{"compound": "H/Pt(111) with 22.5 H atoms nm⁻² adsorbed on the originally clean surface", "system": "0.80 nm^2 surface supercell", "method": "r2SCAN+rVV10", "remark": "a rebuilt layer, which a real surface needn't reach; from a provisional projection; r2SCAN+rVV10's magnetism here may be an artefact", "mean ICOHP per H-Pt bond, added H with 1 Pt neighbors [eV]": -3.69, "average H–Pt ICOBI of added H atoms coordinated to 1 Pt": 0.61}